First-principles data

Co2Ge3O8(100) (C2/m), 14.3-Å-thick slab by HSE12s → magnetic moment per atom 0.46 μB/atom
SnAg4Sr2Ge3 (C222), Pb incorporated on the Ag sublattice (site 1 of 3), 1/12 substitution by DFT-HSE06 (remark: doubtful) → ΔE_sub -0.09 eV
NiCuIr2 (Pmm2) by PET-OMat-S (machine-learned potential) → IrNi–IrCu mixing energy (Pmmn endmembers as reference) 15.37 meV atom⁻¹
Mn5Nb4Zr(101) (P4/mmm), 6.0-Å-thick slab by DFT-HSE06 → density of electronic states g(E) within roughly 0.2 eV on either side of the Fermi level 0.438 states/eV per atom, spin polarization around the Fermi energy -0.10 %, largest on-site spin moment 4.222 μ_B
InLaO3 (Imma) by DFT-PBEsol → calculated energy band gap 2.72 eV
β-InSe (P63/mmc), B incorporated on the Se sublattice, 1/16 substitution by r2SCAN+rVV10 → M_tot per cell 1 μ_B, largest on-site spin moment 0.296 μ_B
Ni3Cu2Pt2Rh (C2/m) by DFT-PBEsol → density of electronic states g(E) within roughly 0.4 eV on either side of the Fermi level 1.415 states/eV per atom, highest Γ-point phonon frequency of the simulation cell 282.3 cm^-1, RhPt2Cu5–RhPt2Ni5 mixing energy (I4/mmm endmembers as reference) -4.288 meV atom⁻¹
Sn3Ca4GeN8 (R-3m) by DD-RSH-CAM → calculated largest spacing between adjacent energy levels near the Fermi level 2.768 eV, calculated E_LUMO − E_HOMO 2.768 eV
LuSBr (Pmmn), As substituting for S, 1 in 8 by HSE06+D3(BJ) (remark: doubtful: it includes the strain energy of another functional's geometry) → ΔE_sub 3.75 eV
Ti4RhCo (P4/mmm), neutral Co-on-Ti antisite (next to 4 Co, 1 Rh and 9 Ti), 24-atom cell, from the pure elements by DFT-r2SCAN (remark: doubtful) → formation energy 0.84 eV
Pt3Au (Pm-3m) by EAM (force field) → volume per atom 16.1 Å^3/atom
W2Sc2C3(001) (C2/m), 15.5-Å-thick slab by HSE12 → calculated energy band gap 0.00 eV
In4Ba3Ge2 (C2/m), neutral interstitial In, 27-atom simulation cell, with respect to the elemental phases by SOGGA (remark: doubtful: it includes the strain energy of another functional's geometry) → formation energy 0.83 eV
BiLi2CsBr6 (R-3), Pd incorporated on the Li sublattice, 1/6 substitution by SOGGA (remark: doubtful: it includes the strain energy of another functional's geometry) → ΔE_sub 3.65 eV
Ir2SbAsS2 (P21) by PET-OMat-S (machine-learned potential) → Voigt–Reuss–Hill shear modulus 88.11 GPa, E_VRH 219.3 GPa, highest Γ-point phonon frequency of the simulation cell 365.8 cm^-1, IrSbS–IrAsS mixing energy (P213 endmembers as reference) 27.72 meV atom⁻¹, VRH Poisson's ratio 0.244, vL (polycrystal) 5.105 km s⁻¹
Cu2GdGe2(100) (I4/mmm), 4.0-Å-thick slab by DFT-PBEsol → surface formation energy 1.47 J m-2
SnAg2Se3(010) (Cmc21), 11.0-Å-thick slab by DFT-PBEsol → ionization potential 5.38 eV
ZrLaAs (P4/nmm) by DFT-HSE06 → density of electronic states g(E) within roughly 0.2 eV on either side of the Fermi level 0.572 states/eV per atom
Ti2LaBa2O7 (I4/mmm), neutral interstitial H atom, 24-atom simulation cell, with respect to the elemental phases by DFT-PBEsol → formation energy -0.05 eV
InAgLa4(110) (P4/mmm), 5.5-Å-thick slab by r2SCAN+D3(BJ)-ATM → density of electronic states g(E) within roughly 0.2 eV on either side of the Fermi level 1.025 states/eV per atom
Al4In3ScN8 (P3m1) by MACE-MPA-0 (machine-learned potential) → C44 53.20 GPa, VRH Poisson's ratio 0.313
Si8Ge5Sn3 (P3m1), Mn incorporated on the Si sublattice (site 5 of 8), 1/24 substitution by rev-vdW-DF2 (remark: doubtful: the moment doesn't fit the electron count, so bands are partly filled on this k-mesh) → calculated E_LUMO − E_HOMO 0.000 eV
ReMoSe4 (Pmmn) by rVV10 → minimum optical phonon frequency ω_min at the Γ point (imaginary modes negative) 21.71 cm^-1
MnMo6Te6 (C2/m), neutral Te on the Mo site (site 2 of 3), 26 atoms per supercell by DFT-r2SCAN (remark: not the ground state) → density of electronic states g(E) within roughly 0.4 eV on either side of the Fermi level 0.327 states/eV per atom, spin polarization around the Fermi energy 0.98 %, M_tot per cell 8.915 μ_B, largest on-site spin moment 4.451 μ_B